First-principles data

compound & space group & method & average volume per atom [Å^3/atom] \\
\hline
Tb7RuI12 & R-3 & r2SCAN+rVV10 & 37.0 \\